O(2×2)/Ru(0001) surface with hcp-site O at 1/4 ML coverage, Cl atom (bonded to Zr, and to Ru of the surface; one of 2 alike) of intact adsorbed ZrCl4, 0.99 nm⁻² coverage
functional: r²SCAN+rVV10
length of the Cl–Zr bond: 2.55 Å
r(Cl_ads–Ru_surf): 2.48 Å
height z (z = 0 at the top heavy atom of the adsorbate-free surface): 1.3 Å

clean Mo(110), MoO2Cl2 adsorbed on a full inhibitor layer of butanoic acid (bound by nPrCOOH → C4H7O* + O* + ½ H2; 3.9 per nm²), less one molecule per cell,, supercell area 1.54 nm², p_gas = 10 Pa
functional: transition-state theory on r²SCAN+rVV10
remark: not checked against measurements; with estimated vibrations
log₁₀ of the equilibrium fractional surface coverage of the undissociated molecule at 400 °C, reactions excluded: 0.0

rutile TiO2 with 7 Sn for Ti in 8 formula units, one quasi-random cell, stress-free
functional: PBEsol
remark: not checked against measurements
total energy minus that of 0.125 rutile TiO₂ and 0.875 rutile SnO₂ combined: 41.2 meV per formula unit

non-crystalline GeSe₂, reaction Se-Se + HF → Se-F + H-Se of one molecule with one Se-Se bond, at the bond with the most stable TS found
functional: r²SCAN+rVV10
remark: barely checked against measurements; a learned potential made the glass; probably about 0.2 eV too low, to judge by coupled cluster on molecules
reaction barrier measured from the molecule's most stable state beside the bond: 1.42 eV

aqueous half-reaction [VOF2(OH)(H2O)2] + H⁺ + e⁻ ⇌ [VOF2(H2O)3]
functional: LC-ωPBE-D3(BJ)/SMD//B3LYP-D4 with no outer waters
remark: the same calculation in ωB97M-V/SMD missed its lab check; the method's mean absolute error on like measurements is 0.44 V
E°_red (vs. SHE): 1.17 V

e + TaOCl₃ → O + TaCl₃+ + 2e (dissociative ionization, gas phase)
functional: PBE0-D3(BJ)//ωB97X-D3(BJ)
remark: not checked against measurements
reaction threshold energy from thermochemistry at 0 K: 15.51 eV

clean W(110), reaction HfCp(NMe2)3 → C11H22HfN3* + H* (by C-H scission; HfCp(NMe2)3 = (cyclopentadienyl)tris(dimethylamido)hafnium) at a full inhibitor layer of butyl(dimethylamino)dimethylsilane (bound by SiMe2(nBu)(NMe2) → SiC8H20N* + ½ H2; 2.0 per nm²), less one molecule per cell,, supercell area 1.48 nm², p_gas = 10 Pa
functional: transition-state theory on optB88-vdW//r²SCAN+rVV10
remark: not checked against measurements; from a constrained structure, not a true saddle; the top may be a constrained point on the way into the layer; with estimated vibrations
Arrhenius activation energy for reaction from the adsorbed state (250 °C): 0.27 eV
decadic logarithm of the rate coefficient in s⁻¹ for reaction out of the adsorbed state at 250 °C: 9.5
log10 of the back-reaction rate constant in s⁻¹ at 250 °C: 5.7
log10 of the reactive sticking coefficient at 250 °C: -2.3

Cu₂O(100) surface bearing 5.6 bridging OH groups per nm², representing the native oxide of copper, bis(ethylcyclopentadienyl)ruthenium adsorbed on a full inhibitor layer of (dimethylamino)trimethylsilane (bound by SiMe3(NMe2) + H* → SiC3H9* + C2H7N; 2.8 per nm²), surface cell area 1.43 nm²
functional: optB88-vdW//r²SCAN+rVV10
remark: not checked against measurements
molecular adsorption energy (negative if bound): -0.91 eV

gas-phase reaction Al(MeCp)I2 → AlHI2 + cyclo[C(CH2)CHCHCHCH]
functional: PBE0-D3(BJ)
remark: not checked against measurements
molar reaction enthalpy at 298 K: 224.1 kJ/mol
ΔS_reaction (T = 298 K, P = 1 bar): 162 J/(mol K)

non-crystalline Nb₂O₅, one H2 molecule, in the ring of 5 Nb and 5 O forming one cell's limiting constriction, whose centre lies 1.75 Å from the nearest atom of the undistorted network, shortest contact 2.12 Å for H···O
functional: PBE0-D3(BJ) on r²SCAN+rVV10 geometries
remark: not checked against measurements; a learned potential made the glass
activation energy for permeation, from the gas phase to the top of the easiest path through the glass: 0.82 eV
diffusion barrier (highest point on the lowest-barrier path through the glass, relative to the lowest-energy site): 0.98 eV

gas-phase reaction Pt(CH3)2(CO)2 → Pt(CH3)(CO)2 + CH3
functional: a collision-limit estimate on PBE0-D3(BJ) with Lindemann falloff
remark: not checked against measurements
log k upper limit (base 10, k in s⁻¹) at 300 °C and 100 Pa N₂: -5.3

gas-phase reaction Al(CH3CH(CH2)CH3)2F → Al(CH3CH(CH2)CH3)(CH3CHCH2)F + CH3
functional: rev-vdW-DF2//PBE0-D3(BJ)
remark: not checked against measurements
molar reaction enthalpy at 298 K: 308.8 kJ/mol